First-principles data

Crystal	Symmetry	Case	Method	Remark	Reduction of the lattice thermal conductivity at 300 K [%]	Added thermal resistivity at 300 K [m K/kW]
C	Fd-3m	Ni on C's site, charge +1, 1 unpaired electron, no free-carrier scattering, 1e20 defects/cm³	HSE06 (partly with r2SCAN force constants) + T-matrix and Boltzmann transport	the same calculation in r2SCAN missed its lab check on dopants that give free carriers; leaves out scattering by the defect's spin or reorientation; rough, as its spin state depends on the k-points; rough, as a distortion around the defect is nearly unstable	88	2.8
wurtzite AlN	P6_3mc, hexagonal	As dopant on a N site (As_N), neutral defects, 1 × 10²⁰ cm⁻³, directionally averaged	r2SCAN + T-matrix and Boltzmann transport	this method missed its lab check	61	4.5
ZB InAs	-	Zr dopant on an In site (Zr_In), q = +1, n_def = 1 × 10²⁰ cm⁻³, no scattering by free carriers	HSE06 (partly with r2SCAN force constants) + T-matrix and Boltzmann transport	the same calculation in r2SCAN missed its lab check on dopants that give free carriers; the defect's scattering is probably a little low	38	22
zinc-blende GeSi	F-43m	C on Si's site, ordered model, neutral, 1e20 defects/cm³	r2SCAN + T-matrix and Boltzmann transport	this method missed its lab check; the real, disordered material conducts heat much less well	29	3.2
3C-SiC	-	Mg interstitial (Mg_i), q = +2, n_def = 1 × 10²⁰ cm⁻³, no scattering by free carriers	HSE06 (partly with r2SCAN force constants) + T-matrix and Boltzmann transport	the same calculation in r2SCAN missed its lab check on dopants that give free carriers; the defect's scattering is probably a little low; may not be converged in the phonon mesh	46	1.6
wurtzite BeO	P6_3mc, hexagonal	F interstitial (F_i), charge state -1, free-carrier scattering neglected, defect concentration 1 × 10²⁰ cm⁻³, directionally averaged	HSE06 (partly with r2SCAN force constants) + T-matrix and Boltzmann transport	the same calculation in r2SCAN missed its lab check on dopants that give free carriers; the defect's scattering is probably a little low	61	4.0
rutile GeO2	-	S dopant on an O site (S_O), neutral defects, 1 × 10²⁰ cm⁻³, directionally averaged	r2SCAN + T-matrix and Boltzmann transport	this method missed its lab check	22	5.2
α-Al2O3	R-3c, rhombohedral	H dopant on an O site (H_O), charge state +1, free-carrier scattering neglected, defect concentration 1 × 10²⁰ cm⁻³, directionally averaged	PBEsol (partly with r2SCAN force constants) + T-matrix and Boltzmann transport	the same calculation in r2SCAN missed its lab check on dopants that give free carriers; the defect's scattering is probably a little low	8.6	2.6
cubic BAs	-	Hf dopant on a B site (Hf_B), off-centre Hf configuration, q = +1, n_def = 1 × 10^20 cm^-3, phonon–electron scattering omitted	r2SCAN + T-matrix and Boltzmann transport	this method missed its lab check on dopants that give free carriers	94	11
B3 AlP	-	S dopant on a P site (S_P), q = +1, n_def = 1 × 10²⁰ cm⁻³, no scattering by free carriers	HSE06 (partly with r2SCAN force constants) + T-matrix and Boltzmann transport	the same calculation in r2SCAN missed its lab check on dopants that give free carriers; the defect's scattering is probably a little low	7.4	0.76
bixbyite In2O3	Ia-3	Na on In's site, C2-symmetric In site, neutral, 1e20 defects/cm³	r2SCAN + T-matrix and Boltzmann transport	this method missed its lab check	21	19
β-Ga2O3	C2/m, monoclinic	Zn dopant on a Ga site (Zn_Ga), tetrahedral Ga position, defect charge -1, defect conc. 1E20/cm³, carrier–phonon scattering omitted, directional avg.	HSE06 (partly with r2SCAN force constants) + T-matrix and Boltzmann transport	the same calculation in r2SCAN missed its lab check on dopants that give free carriers; the defect's scattering is probably a little low; probably a little high, from the phonon mesh	4.6	3.0
AlSb	F-43m	H on Sb's site, charge -2, H relaxed off the site, like an interstitial beside a vacancy, no free-carrier scattering, 1e20 defects/cm³	r2SCAN + T-matrix and Boltzmann transport	this method missed its lab check on dopants that give free carriers; the defect's scattering is probably a little low; rough, as an atom is too loosely held to be harmonic	87	100
baddeleyite-type HfO2	-	La dopant on a Hf site (La_Hf), charge state -1, free-carrier scattering neglected, defect concentration 1 × 10²⁰ cm⁻³, directionally averaged	HSE06 (partly with r2SCAN force constants) + T-matrix and Boltzmann transport	the same calculation in r2SCAN missed its lab check on dopants that give free carriers; the defect's scattering is probably a little low; the host's anharmonic force constants fit less well than usual	17	15
BN	F-43m	P on B's site, charge +2, no free-carrier scattering, 1e20 defects/cm³	r2SCAN + T-matrix and Boltzmann transport	this method missed its lab check on dopants that give free carriers; the defect's scattering is probably a little low	39	0.80
MgO	Fm-3m, cubic	As interstitial (As_i), q = +3, n_def = 1 × 10²⁰ cm⁻³, no scattering by free carriers	HSE06 (partly with r2SCAN force constants) + T-matrix and Boltzmann transport	the same calculation in r2SCAN missed its lab check on dopants that give free carriers; the defect's scattering is probably a little low	47	16
diamond cubic Si	Fd-3m, cubic	substitutional Tl (Tl_Si), q = -1, n_def = 1 × 10²⁰ cm⁻³, no scattering by free carriers	PBEsol (partly with r2SCAN force constants) + T-matrix and Boltzmann transport	the same calculation in r2SCAN missed its lab check on dopants that give free carriers	62	12
GaInZnO4	R3m, rhombohedral	La dopant on a Ga site (La_Ga), direction-averaged, ordered cell, neutral charge state, n_def = 1×10^20 cm^-3	PBEsol (partly with r2SCAN force constants) + T-matrix and Boltzmann transport	the same calculation in r2SCAN missed its lab check; the real, disordered material conducts heat much less well; probably a little high, from the phonon mesh	24	14
cubic GaSb	-	F dopant on a Sb site (F_Sb), charge state 0, off-center F resembling a vacancy-interstitial pair, defect density 1e20 cm⁻³	r2SCAN + T-matrix and Boltzmann transport	this method missed its lab check	65	52
rutile SnO2	P42/mnm	Ge on Sn's site, neutral, 1e20 defects/cm³, averaged over directions	r2SCAN + T-matrix and Boltzmann transport	this method missed its lab check	9.5	2.2
ZB GaAs	-	W interstitial (W_i), neutral, defect concentration 1 × 10²⁰ cm⁻³	r2SCAN + T-matrix and Boltzmann transport	this method missed its lab check	59	33